First-principles data

| formula | symmetry | functional | remark | calculated VBM–CBM gap [eV] |
|---|---|---|---|---|
| Na2MgIn | F-43m | DFT-r2SCAN | - | 0.00 |
| intermetallic Ti2PdZn5 | I4/mmm | DFT-r2SCAN | - | 0.00 |
| calcium chromium platinum phosphide (Ca2CrPt7P3) | I-4m2 | DFT-r2SCAN | - | 0.00 |
| rubidium osmium fluoride (RbOsF8) | P4/nmm | DFT-HSE06 | - | 2.89 |
| Li(N2H4)2(BH4) | Pca21 | DFT-HSE06 | - | 7.14 |
| SnAt2 | P63mc | DFT-HSE06 | - | 1.51 |
| C16H10Br2F4N6O2 | P-1 | DFT-HSE06 | - | 3.97 |
| KNbOBr4 | C2 | DFT-HSE06 | - | 2.79 |
| intermetallic Ba12Pt2Au5 | C2/m | DFT-r2SCAN | - | 0.00 |
| cesium calcium lead chloride (Cs3CaPb2Cl9) | P-3m1 | DFT-HSE06 | - | 4.24 |
| thallium calcium manganese chloride (TlCa2MnCl8) | P2/m | DFT-HSE06 | - | 0.72 |
| rubidium rhenium hydride (Rb2ReH9) | P-62m | DFT-HSE06 | - | 6.22 |
| sodium silver cadmium chloride (Na2Ag2CdCl6) | C2/m | DFT-HSE06 | - | 3.78 |
| K3Mg2Br7 | Cmmm | DFT-HSE06 | - | 4.49 |
| vanadium manganese aluminum carbide (V4Mn2Al3C3) | C2/c | DFT-r2SCAN | - | 0.00 |
| calcium platinum silicide (CaPt2Si4) | Pnma | DFT-r2SCAN | - | 0.00 |
| ordered Rb0.5K0.5GaCl4 | R-3 | DFT-HSE06 | - | 6.15 |
| ordered Rb1.5K0.5AgH3 | P-3m1 | DFT-HSE06 | - | 3.21 |
| intermetallic La5Y3 | Pmmm | DFT-r2SCAN | - | 0.00 |
| Cs2ZrGe2O7 | C2/c | DFT-HSE06 | - | 5.81 |
| cesium europium magnesium telluride (CsEuMgTe3) | Cmcm | DFT-HSE06 | - | 0.00 |
| calcium copper hafnium sulfide (Ca2Cu2HfS5) | C2/m | DFT-HSE06 | - | 1.02 |
| rubidium dysprosium erbium oxide (Rb3Dy2ErO6) | C2/m | DFT-r2SCAN | 4f levels left out | 4.10 |
| silver technetium chloride (Ag3TcCl7) | Cm | DFT-HSE06 | - | 2.02 |
| C6H6ClNO2 | P21/m | DFT-HSE06 | - | 3.69 |
| potassium sodium hafnium fluoride (KNaHfF6) | P-31c | DFT-HSE06 | - | 9.41 |
| ordered Cs0.5Li0.5NH2 | P6222 | DFT-HSE06 | - | 3.67 |
| Cs3P6N11 | P4132 | DFT-r2SCAN | - | 4.69 |
| cesium cerium thorium telluride (CsCeThTe6) | Amm2 | DFT-HSE06 | - | 0.00 |
| ErMoO4Cl | C2/m | GW (G0W0 from r²SCAN) | 4f levels left out | 5.41 |
| lithium thallium manganese chloride (LiTl3Mn2Cl8) | P-3m1 | DFT-HSE06 | - | 4.84 |
| thallium calcium copper fluoride (Tl3CaCu2F9) | P-3m1 | DFT-HSE06 | - | 3.38 |